formula  symmetry  case  method  result
C5H12S4  I-4  -  rVV10  V/N 11.1 Å3/atom
HfS2Te2Zr  -  2D sheet, uniaxial strain of +1.5% in the sheet plane, transverse to the shortest primitive vector, no Poisson relaxation  CHGNet 0.3.0 (machine-learned potential)  wavenumber of the lowest-lying optical phonon at the Brillouin zone centre (negative if imaginary) -60.86 cm^-1
F5GeK2NaO  I4mm, No. 107  -  DFT (r2SCAN)  V/N 13.8 Å3/atom
MnPdSeS3  Cm  +1.6% uniaxial strain along [010]  hybrid DFT (HSE06)  calculated band gap E_g 0.00 eV
Fe-Co-Pd-Ni compound Fe3Co2PdNi6  Pmm2, No. 25  -  DFT (PBEsol)  net magnetic moment μ 1.28 μB per atom
URh2Si2 (uranium rhodium silicide)  Fmmm, No. 69  under biaxial strain of +0.75% in the (110) plane  DFT (PBEsol)  a 5.591 angstrom; b lattice parameter 5.657 angstrom; c lattice constant 10.06 angstrom; theoretical density 10.44 g cm⁻³; mean nearest-neighbour (NN) spacing 2.504 angstrom; minimum distance from Si to its nearest neighbors 2.345 angstrom
VRhCoIr  Pmmm  +0.8% biaxial strain in the (001) plane  DFT (PBEsol)  near-Fermi-level density of states (DOS, window half-width ≈ 0.2 eV) 0.645 states/eV per atom; average v_F 3.999 10⁵ m/s; energy difference ΔE with respect to the unstrained lattice 2.600 meV atom⁻¹; avg. in-plane stress (+ = tension) 4.074 GPa
Ca-Y-Al compound CaY3Al8  R3m, No. 160  under biaxial strain of -2% in the (0001) plane  MACE-MPA-0 (machine-learned potential)  energy difference ΔE with respect to the unstrained lattice 8.129 meV atom⁻¹; avg. in-plane stress (+ = tension) -3.326 GPa
C2Si2Y3  I4/mmm, No. 139  -  DFT (PBEsol)  bulk modulus B 103 GPa
Cu2HgSSiTe3  Cm, No. 8  -  DFT (r2SCAN)  arithmetic mean of the Voigt and Reuss shear moduli 24.07 GPa; Young's modulus (Voigt–Reuss–Hill average) 62.86 GPa; ν (Hill average) 0.306; longitudinal sound velocity v_l (polycrystalline) 3.717 km s⁻¹; polycrystalline transverse sound velocity 1.967 km s⁻¹
Y3Ru2Zn4  C2/m  +2% biaxial strain in the (001) plane  hybrid DFT (HSE06)  calculated band gap E_g 0.00 eV
Ca2ZrS2Se2  I4/mmm  -  DFT (PBEsol)  V/N 25.1 Å3/atom
inverse Heusler CoFe2Ge  -  -  DFT-LDA  ΔE_f -0.20 eV per atom
Fe-Cu compound FeCu3  I4/mmm, No. 139  at the lattice parameters of FeIr3  DFT (r2SCAN)  longitudinal sound velocity v_l (polycrystalline) 3.707 km s⁻¹; polycrystalline transverse sound velocity 1.970 km s⁻¹; Debye temperature from elastic constants 273.3 K
RuIr2Ge  Fm-3m  -  WC  near-Fermi-level density of states (DOS, window half-width ≈ 0.2 eV) 1.758 states/eV per atom; average v_F 2.187 10⁵ m/s; spin polarisation near the Fermi level -37.12 %; largest local spin magnetic moment μ_spin 0.787 Bohr magnetons
B2SbAs  Cm  -  evGW0@r²SCAN  calculated band gap E_g 1.26 eV